First-principles data

r2SCAN run on beta-Ga2O3 (space group C2/m), interstitial P finished: shortest P–O bond length, q = +5 = 1.52 angstrom, shortest P–O bond length, q = +3 = 1.55 angstrom, shortest P–O bond length, q = +1 = 1.55 angstrom, shortest P–O bond length, q = -1 = 1.56 angstrom
HSE06 run on monoclinic ZrO2 (space group P21/c), P dopant on a Zr site finished: shortest P–O bond length, q = +1 = 1.53 angstrom, displacement of P from the lattice site in charge state +1 = 0.68 angstrom, shortest P–O bond length, q = -1 = 1.63 angstrom, displacement of P from the lattice site in charge state -1 = 0.61 angstrom
DD-RSH-CAM run on rutile TiO2 (space group P42/mnm), P on Ti's site finished: shortest P–O bond length, q = +1 = 1.71 angstrom, displacement of P from the lattice site in charge state +1 = 0.00 angstrom, shortest P–O bond length, q = 0 = 1.69 angstrom, displacement of P from the lattice site in charge state 0 = 0.06 angstrom
r2SCAN run on alpha-quartz SiO2, P dopant on a Si site finished: shortest P–O bond length, q = -1 = 1.59 angstrom, displacement of P from the lattice site in charge state -1 = 0.24 angstrom
DD-RSH-CAM run on Pb2ZrTiO6 (space group R3m), P on Ti's site finished: shortest P–O bond length, q = +1 = 1.65 angstrom, displacement of P from the lattice site in charge state +1 = 0.18 angstrom, shortest P–O bond length, q = -1 = 1.54 angstrom, displacement of P from the lattice site in charge state -1 = 1.41 angstrom
DD-RSH-CAM run on ferroelectric LiNbO3 (space group R3c), P on Li's site finished: shortest P–O bond length, q = +4 = 1.70 angstrom, displacement of P from the lattice site in charge state +4 = 0.28 angstrom, shortest P–O bond length, q = +2 = 1.62 angstrom, displacement of P from the lattice site in charge state +2 = 0.56 angstrom, shortest P–O bond length, q = +1 = 1.63 angstrom, displacement of P from the lattice site in charge state +1 = 0.56 angstrom
DD-RSH-CAM run on Dy2O3 (space group Ia-3), interstitial P finished: shortest P–O bond length, q = +5 = 1.52 angstrom, shortest P–O bond length, q = +3 = 1.59 angstrom, shortest P–O bond length, q = +1 = 1.64 angstrom, shortest P–O bond length, q = -1 = 1.90 angstrom, shortest P–Dy bond length, q = -3 = 2.47 angstrom
r2SCAN run on triclinic ordered Hf0.5Zr0.5O2 (space group P-1), P dopant on a Zr site, chemically ordered alloy finished: shortest P–O bond length, q = +1 = 1.54 angstrom, displacement of P from the lattice site in charge state +1 = 0.66 angstrom, shortest P–O bond length, q = -1 = 1.65 angstrom, displacement of P from the lattice site in charge state -1 = 0.58 angstrom
DD-RSH-CAM run on YAG (Y3Al5O12) (space group Ia-3d), interstitial P finished: shortest P–O bond length, q = +5 = 1.52 angstrom, shortest P–O bond length, q = +3 = 1.56 angstrom, shortest P–O bond length, q = +1 = 1.61 angstrom, shortest P–O bond length, q = -1 = 1.77 angstrom
HSE06 run on quartz-type GeO2, P dopant on an O site finished: shortest P–O bond length, q = +5 = 1.55 angstrom, displacement of P from the lattice site in charge state +5 = 1.22 angstrom, shortest P–O bond length, q = +4 = 1.51 angstrom, displacement of P from the lattice site in charge state +4 = 2.16 angstrom, shortest P–O bond length, q = +3 = 1.55 angstrom, displacement of P from the lattice site in charge state +3 = 0.85 angstrom
HSE06 run on tetragonal Zn2SnO4 (space group P4122), P dopant on a Zn site, Wyckoff 4c, CN = 4 (O), d_avg = 1.99 Å (remark: this charge state isn't settled) finished: shortest P–O bond length, q = +3 = 1.55 angstrom, displacement of P from the lattice site in charge state +3 = 0.02 angstrom
DD-RSH-CAM run on ceria (CeO2), P dopant on an O site (remark: this charge state isn't settled) finished: shortest P–O bond length, q = +7 = 1.52 angstrom, displacement of P from the lattice site in charge state +7 = 1.62 angstrom, shortest P–O bond length, q = +5 = 1.58 angstrom, displacement of P from the lattice site in charge state +5 = 0.43 angstrom, shortest P–Ce bond length, q = -1 = 2.56 angstrom, displacement of P from the lattice site in charge state -1 = 0.00 angstrom
DD-RSH-CAM run on bixbyite In2O3, P dopant on an O site finished: shortest P–O bond length, q = +5 = 1.56 angstrom, displacement of P from the lattice site in charge state +5 = 1.54 angstrom, shortest P–O bond length, q = +3 = 1.60 angstrom, displacement of P from the lattice site in charge state +3 = 1.79 angstrom, shortest P–O bond length, q = +1 = 1.66 angstrom, displacement of P from the lattice site in charge state +1 = 1.00 angstrom
HSE06 run on monoclinic WO3 (space group P21/c), P dopant on a W site finished: shortest P–O bond length, q = -1 = 1.51 angstrom, displacement of P from the lattice site in charge state -1 = 0.51 angstrom
HSE06 run on trigonal YOF, P dopant on a F site finished: shortest P–O bond length, q = 0 = 1.80 angstrom, displacement of P from the lattice site in charge state 0 = 0.81 angstrom, shortest P–Y bond length, q = -1 = 2.55 angstrom, displacement of P from the lattice site in charge state -1 = 0.13 angstrom, shortest P–Y bond length, q = -2 = 2.49 angstrom, displacement of P from the lattice site in charge state -2 = 0.12 angstrom
HSE06 run on sapphire (Al2O3), P dopant on an Al site finished: shortest P–O bond length, q = -2 = 1.92 angstrom, displacement of P from the lattice site in charge state -2 = 0.84 angstrom, shortest P–O bond length, q = -4 = 1.72 angstrom, displacement of P from the lattice site in charge state -4 = 1.26 angstrom
DD-RSH-CAM run on wurtzite ZnO (space group P63mc), interstitial P (remark: this charge state isn't settled) finished: shortest P–O bond length, q = +5 = 1.53 angstrom, shortest P–O bond length, q = +4 = 1.53 angstrom, shortest P–O bond length, q = +1 = 1.58 angstrom, shortest P–O bond length, q = 0 = 1.59 angstrom
HSE06 run on hexagonal La2O3 (space group P-3m1), P on O's site, on the 2d site with 4 La + 3 O neighbours at a mean 2.60 Å finished: shortest P–O bond length, q = +5 = 1.59 angstrom, displacement of P from the lattice site in charge state +5 = 0.76 angstrom, shortest P–La bond length, q = -1 = 2.66 angstrom, displacement of P from the lattice site in charge state -1 = 0.42 angstrom
r2SCAN run on B-Ta2O5, P at an interstitial site finished: shortest P–O bond length, q = +5 = 1.54 angstrom, shortest P–O bond length, q = +3 = 1.54 angstrom, shortest P–O bond length, q = -1 = 1.86 angstrom, shortest P–O bond length, q = -3 = 2.39 angstrom